DFT results

At the r2SCAN meta-GGA level, Ba2NdCu3O6 (space group P4/mmm) shows a volume of 15.0 Å³/atom.

At the r2SCAN meta-GGA level, BaNi4In (space group F-43m, cubic) shows a volume of 16.0 Å³/atom.